Er2TeS2 (Pnma) was studied in r2SCAN+rVV10 (remark: 4f moments left out), where its net magnetic moment μ equals 0.00 Bohr magnetons per atom.
Li7MnTa8O24 (C2/m) was studied in r²SCAN, where its net magnetic moment μ equals 0.00 Bohr magnetons per atom.
AuSn11O24 (P2/m) was studied in r²SCAN, where its net magnetic moment μ equals 0.00 Bohr magnetons per atom.
BaY2S4 (Pnma) was studied in HSE06, where its net magnetic moment μ equals 0.00 Bohr magnetons per atom.
Within r2SCAN+rVV10, Sc4AuGa3 (P4/mmm) is found to have a net magnetic moment μ of 0.00 Bohr magnetons per atom.
CaZrO3 (R-3) was studied in HSE06, where its net magnetic moment μ equals 0.00 Bohr magnetons per atom.
Within r²SCAN, Sr10MnRu4O20 (I4/mmm) (remark: the magnetic order is undecided) is found to have a net magnetic moment μ of 0.00 Bohr magnetons per atom.
Within r2SCAN+rVV10, Sc3InN2 (P63/mmc) is found to have a net magnetic moment μ of 0.00 Bohr magnetons per atom.
MgMoN2 (P63/mmc) was studied in r²SCAN, where its net magnetic moment μ equals 0.00 Bohr magnetons per atom.
ZrTaSb (I4/mmm) was studied in PBEsol, where its net magnetic moment μ equals 0.00 Bohr magnetons per atom.
Cs2V5O13 (I4mm) was studied in r2SCAN+U, where its net magnetic moment μ equals 0.00 Bohr magnetons per atom.
Within r²SCAN, Hf2Pb (I4/mcm) is found to have a net magnetic moment μ of 0.00 Bohr magnetons per atom.
Within r²SCAN, FeSbTe (P21/c) is found to have a net magnetic moment μ of 0.00 Bohr magnetons per atom.
SrFeIrO6 (P312) was studied in HSE06 (remark: the magnetic order is undecided), where its net magnetic moment μ equals 0.00 Bohr magnetons per atom.
Within r²SCAN, YbSi3 (I4/mmm) is found to have a net magnetic moment μ of 0.00 Bohr magnetons per atom.
Within r2SCAN+rVV10, HfTi2O6 (Pbcn) is found to have a net magnetic moment μ of 0.00 Bohr magnetons per atom.